crystal  case  theory  energy relative to the unstrained structure [meV/atom]  2D uniaxial stress σ (positive in tension) [N/m]
In2Ga4Se3S3  sheet, uniaxial ε = +6% along the shortest lattice translation  MACE-MPA-0 (machine-learned potential)  19.15  3.007